## InGaAlSb3 in Imm2
MS2 results
remark: doubtful: it includes the strain energy of another functional's geometry
formation energy: -0.1 eV per atom